When the aqueous cleavage of the Ti-N bond of Ti(NH2)3-NHTi(NH2)3 (a cluster model of a nitrogen-rich nitride of Ti) by HF2⁻ (3 added explicit waters, c(etchant) = 1 mol/L, via initial addition of the new group to the metal) is calculated with ωB97M-V/C-PCM//B3LYP-D4 (remark: this method missed its lab check; includes the metal's uptake of water; the metal may hold too few waters; forms with a further bridge, which can be much lower, were left out), the free energy of the pre-reaction complex with respect to the isolated reactants at 25 °C is -320.4 kJ/mol, the ΔG of TS1 for Ti-F bond formation at 25 °C with respect to the separate reactants is -297.4 kJ/mol, the intermediate free energy referenced to the free reactants (bond not yet broken, entering group other than water bonded to the metal, 25 °C) is -341.5 kJ/mol, the ΔG_TS2 relative to the free reactants (Ti-N breaking, T = 25 °C) is -309.7 kJ/mol and the G(product complex) − G(separated reactants) at 25 °C is -341.2 kJ/mol.
We ran LC-ωPBE-D3(BJ)/SMD//B3LYP-D4 on the aqueous cleavage of the Ge-H bond of GeH(GeH3)2-H (a cluster model of germanium) by HF (no further explicit waters, etchant at 1 mol/L, direct path with no adduct) (remark: this method missed its lab check) and found that its free energy of the pre-reaction complex with respect to the isolated reactants at 25 °C is 23.3 kJ/mol, its relative Gibbs free energy of the TS for Ge–F formation, Ge–H cleavage and H transfer at 25 °C (separated reactants = 0) is 176.6 kJ/mol and its G(product complex) − G(separated reactants) at 25 °C is -10.1 kJ/mol.
When the two-HF pathway for Si–O cleavage in the Si(OH)F2-OSiH3 model of SiO2 in aqueous solution (microsolvated by 3 additional H2O, c(preassociated etchant) = 1 mol/L, associative path) is calculated with ωB97M-V/C-PCM//B3LYP-D4 (remark: this method missed its lab check), the free energy of the pre-reaction complex with respect to the isolated reactants at 25 °C is 42.4 kJ/mol, the ΔG of TS1 for Si-F bond formation at 25 °C with respect to the separate reactants is 50.1 kJ/mol, the ΔG for forming the first intermediate, an adduct, from the separate reactants at 25 °C is 27.5 kJ/mol, the ΔG(TS2, 2 H transfers) vs. separated reactants at 25 °C is 38.8 kJ/mol, the G_rel of intermediate 2 (adduct, 25 °C, reference: reactants at infinite separation) is 33.0 kJ/mol and the Gibbs energy of the fourth transition state relative to the separated reactants (Si-F forms and H transfer, 25 °C) is 35.1 kJ/mol.
When breaking of the Ge–Si bond in the SiGe model compound Ge(SiH3)(OH)2-SiH3 by HF combined with HCl under aqueous conditions (microsolvated by 3 additional H2O, c(preassociated etchant) = 1 mol/L, associative path) is calculated with r²SCAN-D4/SMD//B3LYP-D4 (remark: this method missed its lab check), the free energy of the pre-reaction complex with respect to the isolated reactants at 25 °C is 3.7 kJ/mol, the Gibbs energy of activation for TS1 measured from the separated reactants (Ge-F formation and H transfer, 25 °C) is 27.4 kJ/mol, the Gibbs energy of the addition intermediate at 25 °C measured from the isolated reactants is 2.0 kJ/mol, the Gibbs energy of the Ge–Si cleavage/H-transfer transition state TS2 at 25 °C relative to the reactants at infinite separation is 135.2 kJ/mol and the G(product complex) − G(separated reactants) at 25 °C is -21.5 kJ/mol.
We ran PBE0-D3(BJ)/SMD//B3LYP-D4 on the aqueous cleavage of the Si-H bond of Si(SiH3)(NH2)(OH)-H (a cluster model of silicon with nitrogen) by HF (3 further explicit waters, etchant at 1 mol/L, associative path) (remark: this method missed its lab check) and found that its free energy of the pre-reaction complex with respect to the isolated reactants at 25 °C is 2.4 kJ/mol, its Gibbs energy of the first transition state relative to the separated reactants (Si-F forms and Si-O forms, 25 °C) is 51.9 kJ/mol, its Gibbs energy of the addition intermediate at 25 °C measured from the isolated reactants is 12.6 kJ/mol, its G_rel of TS2 (Si-H scission, 3 H transfers, T = 25 °C, isolated reactants as zero) is 53.2 kJ/mol and its G(product complex) − G(separated reactants) at 25 °C is -110.9 kJ/mol.
When the H3PO4-facilitated splitting of the Si–N linkage of Si(NH2)2F-NH2 (a molecular model of silicon nitride) by water in aqueous media (associative pathway, 3 additional explicit waters, etchant concentration 1 mol/L) is calculated with PBE0-D3(BJ)/SMD//B3LYP-D4 (remark: this method missed its lab check), the free energy of the pre-reaction complex with respect to the isolated reactants at 25 °C is -1.7 kJ/mol, the ΔG of TS1 for Si-O bond formation at 25 °C with respect to the separate reactants is 13.0 kJ/mol, the ΔG for forming the first intermediate, an adduct, from the separate reactants at 25 °C is -12.1 kJ/mol, the G_rel of intermediate 2 (adduct, 25 °C, reference: reactants at infinite separation) is -4.6 kJ/mol, the ΔG(TS2, 2 H transfers) vs. separated reactants at 25 °C is -11.2 kJ/mol and the free energy of adduct intermediate IM3 with respect to the isolated reactants at 25 °C is -74.7 kJ/mol.
When the aqueous oxidation of the Ge-Si bond of Ge(OSiH3)2(SiH3)-SiH3 (a cluster model of SiGe under its native oxide) by HO2⁻ (3 further explicit waters, etchant at 1 mol/L, multistep oxidation) is calculated with ωB97M-V/C-PCM//B3LYP-D4 (remark: this method missed its lab check), the free energy of the pre-reaction complex with respect to the isolated reactants at 25 °C is 17.5 kJ/mol, the ΔG of TS1 for Si-O bond formation at 25 °C with respect to the separate reactants is 15.7 kJ/mol, the free energy at 25 °C of the 1st intermediate, before bond scission, taking the separated reactants as zero is -26.0 kJ/mol, the G_rel of Int2 (bond cleaved without replacement, T = 25 °C, isolated reactants as zero) is -40.9 kJ/mol, the Gibbs energy of the third transition state relative to the separated reactants (Ge-O forms, O-O breaks and H transfer, 25 °C) is -5.5 kJ/mol and the G(product complex) − G(separated reactants) at 25 °C is -468.7 kJ/mol.
When the Si-C bond-breaking step in wet etching of low-k SiCOH (modeled by the SiF3-CH3 cluster) by aqueous HF2⁻ (no further explicit waters, etchant at 1 mol/L, associative path) is calculated with ωB97M-V/C-PCM//B3LYP-D4 (remark: this method missed its lab check; with so few waters the separated reactants lie too high, so the etchant seems too reactive), the free energy of the pre-reaction complex with respect to the isolated reactants at 25 °C is 29.0 kJ/mol, the Gibbs energy of the addition intermediate at 25 °C measured from the isolated reactants is -9.6 kJ/mol, the Gibbs energy of the second transition state relative to the separated reactants (Si-F forms, Si-C breaks and H transfer, 25 °C) is 107.8 kJ/mol and the G(product complex) − G(separated reactants) at 25 °C is -133.9 kJ/mol.
We ran DLPNO-CCSD(T)/CBS//B3LYP-D4 plus ωB97M-V/SMD solvation on acid hydrolysis of the Ga–P bond in the GaP cluster model Ga(OH)2(H2O)-PH2 by aqueous H3O⁺ (no further explicit waters, etchant at 1 mol/L, hydrolysis) (remark: this method missed its lab check; includes the metal's uptake of water; the metal may hold too few waters; with so few waters the separated reactants lie too high, so the etchant seems too reactive) and found that its free energy of the pre-reaction complex with respect to the isolated reactants at 25 °C is -60.4 kJ/mol, its Gibbs energy of the first transition state relative to the separated reactants (2 H transfers, 25 °C) is 25.9 kJ/mol, its free energy ΔG of the uncleaved intermediate (no group other than water added to the metal) measured from the separate reactants at 25 °C is -45.3 kJ/mol, its ΔG_TS2 relative to the free reactants (Ga-P breaking, T = 25 °C) is -38.7 kJ/mol and its G(product complex) − G(separated reactants) at 25 °C is -44.5 kJ/mol.
We ran LC-ωPBE-D3(BJ)/SMD//B3LYP-D4 on the aqueous oxidation of the Ge-Ge bond of GeH2(GeH3)-GeH3 (a cluster model of germanium) by H2O2 with HCl (3 further explicit waters, etchant at 1 mol/L, its parts already together, one-step oxidation) (remark: this method missed its lab check) and found that its free energy of the pre-reaction complex with respect to the isolated reactants at 25 °C is 24.8 kJ/mol, its Gibbs energy of the transition state relative to the separated reactants (2 Ge-O bonds form, Ge-Ge breaks, O-O breaks and H transfer, 25 °C) is 182.1 kJ/mol and its G(product complex) − G(separated reactants) at 25 °C is -336.5 kJ/mol.
We ran PBE0-D3(BJ)/SMD//B3LYP-D4 on the aqueous oxidation of the Si-H bond of Si(GeH3)2(OH)-H (a cluster model of SiGe) by peracetic acid (3 further explicit waters, etchant at 1 mol/L, multistep oxidation) (remark: this method missed its lab check) and found that its free energy of the pre-reaction complex with respect to the isolated reactants at 25 °C is 17.8 kJ/mol, its free energy of activation from the separated reactants to the first transition state at 25 °C (Si–O bond formation with 2 hydrogen transfers) is 66.2 kJ/mol, its ΔG for forming the first intermediate, an adduct, from the separate reactants at 25 °C is 62.1 kJ/mol, its ΔG(TS2, 2 H transfers) vs. separated reactants at 25 °C is 65.9 kJ/mol, its G_rel of intermediate 2 (adduct, 25 °C, reference: reactants at infinite separation) is 38.0 kJ/mol and its Gibbs energy of the third transition state relative to the separated reactants (H-O forms, Si-H breaks, O-O breaks and 3 H transfers, 25 °C) is 84.4 kJ/mol.
We ran ωB97M-V/C-PCM//B3LYP-D4 on Si–Si bond scission by HF2⁻ in water for the silicon model cluster Si(OH)3–SiH3 (associative pathway, 3 additional explicit waters, etchant concentration 1 mol/L) (remark: this method missed its lab check) and found that its free energy of the pre-reaction complex with respect to the isolated reactants at 25 °C is 6.7 kJ/mol, its ΔG of TS1 for Si-F bond formation at 25 °C with respect to the separate reactants is 48.9 kJ/mol, its Gibbs energy of the addition intermediate at 25 °C measured from the isolated reactants is 22.0 kJ/mol, its ΔG‡ measured from the separated reactants at 25 °C (TS2: Si–Si scission and H transfer) is 38.7 kJ/mol and its G(product complex) − G(separated reactants) at 25 °C is -121.1 kJ/mol.
When the cleavage of the Ge–O bond by HCl in water for the Ge(OH)3-OSi(OH)3 cluster model of oxidized SiGe (microsolvated by 3 additional H2O, c(preassociated etchant) = 1 mol/L, associative path) is calculated with LC-ωPBE-D3(BJ)/SMD//B3LYP-D4 (remark: this method missed its lab check), the free energy of the pre-reaction complex with respect to the isolated reactants at 25 °C is 5.9 kJ/mol, the ΔG of TS1 for Ge-Cl bond formation at 25 °C with respect to the separate reactants is 18.7 kJ/mol, the ΔG for forming the first intermediate, an adduct, from the separate reactants at 25 °C is 15.6 kJ/mol, the ΔG‡(TS2, H transfer) measured from the separated reactants at 25 °C is 21.4 kJ/mol, the G_rel of intermediate 2 (adduct, 25 °C, reference: reactants at infinite separation) is 22.4 kJ/mol and the ΔG(separated reactants → Ge-O cleavage TS3) at 25 °C is 30.4 kJ/mol.
We ran PBE0-D3(BJ)/SMD//B3LYP-D4 on aqueous-phase scission of the silicon–oxygen bond in SiF3-OSi(OH)F2 (a molecular model for SiO2) by the F⁻ ion (associative pathway, 3 additional explicit waters, etchant concentration 1 mol/L) (remark: this method missed its lab check) and found that its free energy of the pre-reaction complex with respect to the isolated reactants at 25 °C is 8.2 kJ/mol, its ΔG for forming the first intermediate, an adduct, from the separate reactants at 25 °C is -40.0 kJ/mol, its free energy of the second transition state (Si–F bond formation and hydrogen transfer) with respect to the isolated reactants at 25 °C is 8.3 kJ/mol, its G_rel of intermediate 2 (adduct, 25 °C, reference: reactants at infinite separation) is 2.6 kJ/mol, its free energy of adduct intermediate IM3 with respect to the isolated reactants at 25 °C is -15.4 kJ/mol and its G(product complex) − G(separated reactants) at 25 °C is -43.0 kJ/mol.
We ran ωB97M-V/C-PCM//B3LYP-D4 on HCl-induced splitting of Zr(OH)3-OZr(OH)3 (ZrO2 model cluster) at its Zr–O bond under aqueous conditions (explicit solvation by 3 extra waters, 1 molar etchant in preassociated form, bond from metal to entering group formed first) (remark: this method missed its lab check; includes the metal's uptake of water; the metal may hold too few waters; forms with a further bridge, which can be much lower, were left out) and found that its free energy of the pre-reaction complex with respect to the isolated reactants at 25 °C is -138.1 kJ/mol, its ΔG of TS1 for Zr-Cl bond formation at 25 °C with respect to the separate reactants is -121.5 kJ/mol, its intermediate free energy referenced to the free reactants (bond not yet broken, entering group other than water bonded to the metal, 25 °C) is -171.7 kJ/mol, its ΔG_TS2 relative to the free reactants (Zr-O breaking, T = 25 °C) is -115.9 kJ/mol and its G(product complex) − G(separated reactants) at 25 °C is -128.4 kJ/mol.
When the aqueous cleavage of the Si-O bond of Si(OSiH3)2Cl-OSiH3 (a cluster model of SiO2) by OH⁻ (3 further explicit waters, etchant at 1 mol/L, associative path) is calculated with LC-ωPBE-D3(BJ)/SMD//B3LYP-D4 (remark: this method missed its lab check), the free energy of the pre-reaction complex with respect to the isolated reactants at 25 °C is 45.1 kJ/mol, the Gibbs energy of activation for TS1 measured from the separated reactants (Si-O formation and H transfer, 25 °C) is 65.4 kJ/mol, the Gibbs energy of the addition intermediate at 25 °C measured from the isolated reactants is -4.2 kJ/mol, the Gibbs energy of the Si–O cleavage/H-transfer transition state TS2 at 25 °C relative to the reactants at infinite separation is 38.6 kJ/mol and the G(product complex) − G(separated reactants) at 25 °C is -17.3 kJ/mol.